| crystal | functional | remark | binding energy (positive if they attract) (between neutral defects) [eV] |
|---|---|---|---|
| Ni_W–H_ad complex in free-standing monolayer 2H-WSe$_{2}$ | HSE | not checked against measurements | 2.24 |
| nearest-neighbor C_S–C_S pair on opposite sides of a free-standing 2H-WS$_{2}$ monolayer | HSE | not checked against measurements | 0.52 |
| a vacancy of Mo beside O on Se's site in free-standing monolayer 2H-MoSe2 | HSE | not checked against measurements | 0.34 |